Simulation summary

- scandium ruthenium silicide Sc6Ru5Si (No. 65), (010) surface plane, Sc2RuSi-terminated, with Sc2Ru2 beneath: r2SCAN vacuum work function 3.85 eV
- strontium iridium phosphide SrIrP (No. 198), (110) surface plane, SrIrP-terminated, with IrP beneath: r2SCAN vacuum work function 3.18 eV
- NiCo2S4 (Fd-3m), (110) surface, ending in NiCoS2 over S: r2SCAN vacuum work function 5.40 eV
- eta-InCu2, (21-30) surface plane, terminated by half a layer of Cu, with CuIn beneath: r2SCAN vacuum work function 4.30 eV
- nickel copper antimonide NiCuSb2 (No. 164), (10-11) surface plane, Ni-terminated, with Sb beneath: r2SCAN vacuum work function 4.36 eV
- strontium rhodium iridium antimonide Sr2Rh3IrSb4 (No. 115), (001) surface plane, Sr-terminated, with Rh beneath: r2SCAN vacuum work function 2.21 eV
- iron vanadium sulfide FeV2S4 (No. 12), (110) surface plane, S-terminated, with V beneath: r2SCAN vacuum work function 5.26 eV
- TiAl3-type Pd3In (I4/mmm), (101) surface, ending in Pd over Pd and In: r2SCAN vacuum work function 4.62 eV